Calculated properties

hexagonal La2O3, F–Ge defect pair (F(O)–Ge(La)), charge +2, on the O site with 6 La at 2.73 Å, atom: F with 5 La at 2.54 to 2.88 Å and 6 O at 2.94 to 3.22 Å, part of the defect
functional: r²SCAN ΔSCF
remark: such values missed their lab check, which had only other elements
F 1s BE shift referenced to the fluorine-on-oxygen defect with charge +1: -0.29 eV
initial-state term of ΔE_B(F 1s) (reference: F on the O site, defect charge +1): -0.33 eV
final-state component of the F 1s CLS (vs. F_O with q = +1): 0.04 eV